[r2SCAN+rVV10] C₈H₁₀F₃N₃O₄ in P1, no. 1: H–N nearest-neighbor distance = 1.04 Å, C–H nearest-neighbor distance = 1.07 Å, C–O nearest-neighbor distance = 1.23 Å, C–F nearest-neighbor distance = 1.34 Å, shortest C–C bond length = 1.36 Å
[r2SCAN+U+rVV10] KMgMoCl₆ in P3̄1c, no. 163: Mo–Cl nearest-neighbor distance = 2.47 Å, Mg–Cl nearest-neighbor distance = 2.50 Å, K–Cl nearest-neighbor distance = 3.07 Å